{"formula": "CaPbO₃(100) surface", "sg": "No. 62", "case": "11.8 Å slab", "xc": "r2SCAN meta-GGA", "γ_surf [J/m²]": 1.12}